Calculated properties

- gaseous NbOF2, name: difluorooxoniobium: ωB97M-V//ωB97X-D3(BJ) (remark: not checked against measurements) IP_vert 9.18 eV, adiabatic ionization potential 8.83 eV, vertical EA 1.47 eV, EA (adiabatic) 1.59 eV, first VDE of the corresponding monoanion 1.68 eV
- gaseous Rh(OAc)3, name: tris(acetato)rhodium: r2SCAN-D4//ωB97X-D3(BJ) (remark: not checked against measurements) IP_vert 8.33 eV, adiabatic ionization potential 8.22 eV, vertical EA 0.17 eV, EA (adiabatic) 1.65 eV, first VDE of the corresponding monoanion 3.21 eV
- gaseous SiS, name: silicon monosulfide: CCSD(T)//ωB97X-D3(BJ) IP_vert 10.46 eV, adiabatic ionization potential 10.37 eV
- gaseous C6H5F, name: fluorobenzene: ωB97M-V//ωB97X-D3(BJ) IP_vert 9.26 eV, adiabatic ionization potential 9.01 eV
- gaseous NbBr2, name: niobium dibromide: B2GP-PLYP-D3(BJ)//ωB97X-D3(BJ) (remark: not checked against measurements) IP_vert 8.18 eV, adiabatic ionization potential 7.83 eV, vertical EA 1.34 eV
- gaseous GeCl(OH), name: chloro(hydroxo)germanium: ωB97M-V//ωB97X-D3(BJ) (remark: not checked against measurements) IP_vert 10.61 eV, adiabatic ionization potential 10.00 eV, vertical EA 0.45 eV, EA (adiabatic) 0.75 eV, first VDE of the corresponding monoanion 0.95 eV
- gaseous Cu(acac)(PH3), name: (acetylacetonato)(phosphine)copper: ωB97M-V//ωB97X-D3(BJ) (remark: not checked against measurements; the double hybrid and the other functionals disagree) IP_vert 7.71 eV, adiabatic ionization potential 7.19 eV
- gaseous InMe2(nBu), name: butyldimethylindium: PBE0-D3(BJ)//ωB97X-D3(BJ) (remark: not checked against measurements) IP_vert 8.31 eV, adiabatic ionization potential 7.32 eV, EA (adiabatic) 0.26 eV, first VDE of the corresponding monoanion 0.99 eV
- gaseous IrO2I2, name: diiododioxoiridium: B2GP-PLYP-D3(BJ)//ωB97X-D3(BJ) (remark: not checked against measurements; the double hybrid and the other functionals disagree; spin-contaminated) IP_vert 8.08 eV
- gaseous TaOBr2, name: dibromooxotantalum: CCSD(T)//ωB97X-D3(BJ) (remark: not checked against measurements) IP_vert 8.87 eV, adiabatic ionization potential 8.49 eV, vertical EA 1.95 eV, EA (adiabatic) 2.04 eV, first VDE of the corresponding monoanion 2.09 eV
- gaseous BH(NMe2)2, name: bis(dimethylamino)borane: B2GP-PLYP-D3(BJ)//ωB97X-D3(BJ) IP_vert 7.78 eV
- gaseous IrS2, name: iridium disulfide: B2GP-PLYP-D3(BJ)//ωB97X-D3(BJ) (remark: not checked against measurements; spin-contaminated) IP_vert 9.19 eV